Be3ZnS2Se2 [R3m]; r²SCAN; a: 3.636 angstrom; cell length c: 35.89 angstrom; ρ_calc: 3.812 g cm⁻³; average distance from each atom to its closest neighbor: 2.174 angstrom; shortest Be–neighbor distance in the first coordination shell: 2.097 angstrom; maximum distance from Be to its first-shell neighbors: 2.234 angstrom
monoclinic CdZn4S2Te3 [Cm, #8]; r²SCAN; one-third of the trace of the high-frequency dielectric tensor: 7.008; zero-frequency electronic refractive index (directional average): 2.647
rhombohedral Ga4AlPAs4 [R3m, #160], -0.75% biaxial strain in the (0001) plane; r²SCAN (remark: without LO-TO splitting); highest Γ-point phonon frequency: 439 cm^-1
CsK3S2 [P-4m2]; GAM; softest optical mode frequency at q = 0 (negative if unstable): 53.70 cm^-1
tetragonal Ni8Sn [I4/mmm, #139]; GGA-PBEsol; D(E) averaged from about 0.2 eV below to about 0.2 eV above EF: 1.443 states/eV per atom; electron spin polarization in an energy window around EF: -53.44 %; polycrystalline shear modulus in the Voigt-Reuss-Hill approximation: 83.61 GPa; aggregate Young's modulus Y (VRH): 221.4 GPa; second-order elastic constant C11: 346.3 GPa; second-order elastic constant C12: 111.0 GPa
Na2AsPS4 [P1], +2% uniaxial strain along [001]; r2SCAN0; calculated E_gap: 3.18 eV
cubic CrIn4 [Im-3m, #229]; HISS (remark: without LO-TO splitting); highest Γ-point phonon frequency: 279 cm^-1
Ca2PdH4 [I4/mmm]; GGA-PBEsol; electron effective mass: 0.20 mₑ
triclinic La3AuS6 [P-1, #2], -1.2% biaxial strain in the (001) plane; PET-OMat-S (machine-learned potential); softest optical mode frequency at q = 0 (negative if unstable): 30.64 cm^-1
monoclinic Sr2LuBiO6 [C2/m, #12]; r²SCAN (remark: doubtful); direction-averaged hole mass mh (harmonic mean): 1.271 mₑ
Sn2TiS2Se4 [P-3m1], +1.5% biaxial strain in the (0001) plane; r2SCAN+D3(BJ); a: 3.757 angstrom; cell length c: 17.97 angstrom; ρ_calc: 5.030 g cm⁻³; average distance from each atom to its closest neighbor: 2.629 angstrom; shortest Se–neighbor distance in the first coordination shell: 2.692 angstrom; maximum distance from Se to its first-shell neighbors: 2.693 angstrom
orthorhombic Al3PAs2 [Imm2, #44]; MVS (remark: doubtful); electron effective mass: 0.32 mₑ
tetragonal HfZr2TiO8 [I-42m, #121], +1% biaxial strain in the (001) plane; GGA-PBEsol; mean atomic volume: 11.0 Å³ per atom
tetragonal TaZnAl [P4/nmm, #129]; HSE; calculated E_gap: 0.00 eV
monoclinic magnesium metastannate [P21/m, #11], on the lattice of MgGeO3; HSE06+D3; calculated minimum vertical band gap: 3.282 eV
orthorhombic FeNi4 [Immm, #71], +3% biaxial strain in the (100) plane; HSE; mean atomic volume: 11.8 Å³ per atom
trigonal HfSnPtS6 [P3m1, #156]; rVV10; softest optical mode frequency at q = 0 (negative if unstable): 22.61 cm^-1
TlMnF6 [R-3]; r²SCAN (remark: doubtful: two programs disagree under PBEsol); mean atomic volume: 14.5 Å³ per atom
rhombohedral BaCaS2O8 [R-3, #148]; HSE; electron effective mass: 0.48 mₑ
tetragonal TiRh2Sn [I4/mmm, #139]; GGA-PBEsol; ρ_calc: 10.13 g cm⁻³; average distance from each atom to its closest neighbor: 2.741 angstrom; a: 4.086 angstrom; cell length c: 7.311 angstrom; average nearest-neighbor distance at the 12-coordinate Rh site: 2.791 angstrom
tetragonal YCo2P2 [I4/mmm, #139], -2.4% biaxial strain in the (100) plane, other dimensions held; r²SCAN; softest optical mode frequency at q = 0 (negative if unstable): 180.9 cm^-1
monoclinic ZnSiPSb [Cc, #9], -1.5% biaxial strain in the (001) plane; GGA-PBEsol (remark: doubtful); one-third of the trace of the high-frequency dielectric tensor: 14.36; zero-frequency electronic refractive index (directional average): 3.789
Hg2Zn3Se2Te3 [R3m]; Stillinger-Weber (force field); bulk modulus B: 54 GPa
orthorhombic SrPtO3 [Cmcm, #63]; optB88-vdW (remark: doubtful); direction-averaged hole mass mh (harmonic mean): 1.996 mₑ